Computed values

At the r2SCAN+rVV10 level, RuCp2 adsorbed on fluorinated rutile GeO2(110), with 5.6 terminal F and 5.6 bridging F per nm² (coverage 0.93 per nm², intact) (remark: the gap nearly closes, so it's sensitive to the cell and method) shows a nonlocal dispersion term of the adsorption energy of -0.45 eV.